Calculated properties

At the rev-vdW-DF2 level, RuO4 adsorbed on the Ru(0001) surface precovered with 7.9 × 10^14 H atoms/cm² (1.02 nm² cell) (remark: an adsorbed state may be short-lived; it may split as it lands) shows a minimum Ru-Ru bond length between adsorbate and surface of 2.46 angstrom, a minimum adsorbate–surface O–Ru distance of 1.93 angstrom and a maximum Ru–O bond distance in the adsorbate of 2.15 angstrom.
At the rev-vdW-DF2 level, an adsorbed Ru atom on the Al-terminated RuAl(100) surface precovered with 14.0 O atoms/nm² (1.07 nm² cell) (remark: the surface itself rearranges; an adsorbed atom has sunk below the surface; an adsorbed state may be short-lived; the layer has a lower arrangement that the search missed; may include a further rebuilding of the surface) shows a minimum Ru-Ru bond length between adsorbate and surface of 2.39 angstrom and a minimum adsorbate–surface Ru–Al distance of 2.42 angstrom.